zinc-blende GaSb / PET-OMat-S (machine-learned potential) / Tr(κ<sub>L</sub>)/3 at room temperature 24.62 W m⁻¹ K⁻¹ / average lattice thermal conductivity of the isotopically pure crystal at room temperature 25.16 W m⁻¹ K⁻¹; vs experiment: thermal conductivity 0.32 W/(cm K) (zincblende, single crystal, 300 K)
LaMn<sub>2</sub>P<sub>4</sub>Rh<sub>2</sub>Y (space group C222) / r2SCAN / theoretical density 7.026 g/cm^3 / average nearest-neighbour interatomic distance 2.455 Å / lattice parameter along the a axis 5.612 Å / cell length b 10.00 Å / c lattice constant 5.619 Å / average nearest-neighbor distance at the 4-coordinate Rh site 2.296 Å